First-principles data

compound & symmetry & system & method & E$_{vac}$ − E$_F$ [eV] \\
\hline
triclinic InAg$_3$La$_3$ & P$\bar{1}$, no. 2 & (001)-oriented surface, slab thickness = 14.6 Å & DFT (r2SCAN) & 3.05 \\
LaNi3Zn2 & - & (110) film, about 12 Å thick (on the ordered crystal's own axes), with Pt for the outermost Ni & DFT (r2SCAN) & 3.93 \\